BEEF-vdW predicts that a substitutional Br impurity at the Se site (BrSe) (site 5 of 7) in trigonal TaPt4Se7Te3 (No. 156) (1 in 21) has a density of states within about 0.4 eV of the Fermi level of 0.408 states/eV per atom.

rev-vdW-DF2 gives a substitutional Cl impurity at the Se site (ClSe) in trigonal Pb5SnS5Se (No. 156) (1 in 4) (remark: doubtful: it includes the strain energy of another functional's geometry) a substitution energy of -0.6 eV.